First-principles data

At the DFT (LDA) level, Mn2IrCo [C2/m] (at 2.5 GPa) (remark: not the ground state) shows a mean density of states in a window of roughly ±0.2 eV centred on E_F of 1.560 states/eV per atom, a ⟨v_F⟩ of 2.781 10⁵ m/s and a largest atomic spin magnetic moment of 0.000 μ_B.

At the MACE-MPA-0 (machine-learned potential) level, Sc₂TeO₆ [R-3, #148] shows a compression modulus of 44 GPa.

According to PET-OMAD-S (machine-learned potential), Sn₂PbSi [P3m1, #156] has a compression modulus of 42 GPa.

According to DFT-PBEsol, Ba₂SmCu₃O₇ [Pmmm, #47] has a mean density of states in a window of roughly ±0.4 eV centred on E_F of 0.660 states/eV per atom, a DOS spin polarization near E_F of 55.01 % and a largest atomic spin magnetic moment of 4.890 μ_B.